DFT results

| Crystal | Case | Method | Remark | Mixing energy relative to isostructural InSe and InTe sheets [meV atom⁻¹] |
|---|---|---|---|---|
| ordered InTe0.5Se0.5 | 2D slab | HSE03 | doubtful: it includes the strain energy of another functional's geometry | 2.681 |